Calculated properties

Q: What does PBEsol on HSE06 geometries give for the Nb_Zr–H_i pair in m-ZrO2 (charge -1, spin 1/2, about C1 symmetry, nucleus: Nb with 1 H at 1.77 Å and 7 O at 2.08 to 2.34 Å, part of the defect and with the most spin) (remark: transition-metal guests' couplings missed their lab check; much of the isotropic part may be the PAW potential's error; the PAW potential put a test molecule's isotropic part far off; the orbital term is left out, and may be large)?
A: The isotropic ⁹³Nb hyperfine coupling a is -172 MHz.